Task: estimate the r²SCAN ΔSCF result for Cl incorporated on the O sublattice adjacent to Ga incorporated on the Al sublattice (ClO–GaAl) in sapphire (alumina) (charge -1, atom: Cl with 3 Al at 2.13 to 2.23 Å, 1 Ga at 2.55 Å and 4 O at 2.69 to 2.74 Å, part of the defect) (remark: such values missed their lab check, which had only other elements).
Answer: core-level Cl 2p binding-energy shift (relative to Cl on O's site at charge +1) -1.62 eV, initial-state part of the Cl 2p shift (relative to Cl on O's site at charge +1) -1.42 eV and final-state (screening) part of the Cl 2p shift (relative to Cl on O's site at charge +1) -0.20 eV

Task: estimate the PBEsol ΔSCF on r²SCAN geometries result for As incorporated on the Si sublattice adjacent to Cl incorporated on the C sublattice (AsSi–ClC) in 4H-silicon carbide (No. 186) (4H polytype, charge 0, on the Si site with 4 C at 1.89 to 1.90 Å and the C site with 4 Si at 1.88 to 1.90 Å, atom: Cl with 3 Si at 2.18 to 2.60 Å and 1 As at 2.76 Å, part of the defect) (remark: such values missed their lab check, which had only other elements).
Answer: core-level Cl 2p binding-energy shift (relative to Cl on C's site at charge +3) -2.11 eV